Simulation summary

O$_2$Ti (P6$_4$22, No. 181), F-for-O substitution, with 16.7% fluorine; r2SCAN meta-GGA; average of the 2 shortest interatomic distances from the doping site 1.957 Å